DFT results

Formula & Space group & System & Functional & Remark & Result \\
\hline
reduced-density amorphous InGaZnO$_4$ (ρ = 5.24 g cm⁻³) & - & Zn atom (neighbours O at 1.83, 1.91 and 2.08 Å; nearest metal Ga at 2.68 Å; 2.15 Å from the defect) at an O vacancy (charge +1; the missing O was bonded to 2 Ga and 2 Zn; nearest metals Ga at 1.7 Å, Zn at 2.1 Å, Zn at 2.3 Å, Ga at 2.6 Å and Zn at 3.5 Å) & LAK on r2SCAN geometries & a learned potential made the glass; the structure isn't a minimum in HSE06; this form is never the stable one in HSE06 & s-like net spin within the atom's PAW radius 0.006 electrons; p-projected spin density integrated over the atomic PAW sphere 0.018 electrons; d-orbital spin population in the atom's PAW sphere 0.015 electrons \\
Al/Sc-terminated Al$_3$Sc(111) with adsorbed AlHI & - & - & rev-vdW-DF2 & this method missed its lab check & formation energy from bulk Al and gaseous HI -1.92 eV \\
H–Pb pair (neutral atoms, isolated) & - & pair potential normalized to the Coulomb repulsion of the bare nuclei, lowest electronic state obtained & scalar-relativistic r2SCAN & not checked against measurements; lacks spin-orbit coupling, which matters here & screening function φ(1 Å) 0.00944; screening function φ(1.1 Å) 0.00572; screening function φ(1.2 Å) 0.00289; screening function φ(1.3 Å) 0.000761; screening function φ(1.4 Å) -0.000832; screening function φ(1.5 Å) -0.00200 \\
α-Al2O3 & R-3c & interstitial Al, charge -2, spin 1/2, about C3 symmetry, nucleus: O with 4 Al at 1.82 to 2.00 Å, 3.67 Å from the atom with the most spin, mean of 3 alike & r2SCAN on HSE06 geometries & the state is in doubt; in a test radical the isotropic part was over 25% off the all-electron value & ¹⁷O Fermi contact term -1.93 MHz; ¹⁷O dipolar hyperfine coupling T (A∥ = a$_{iso}$ + 2T) -0.31 MHz \\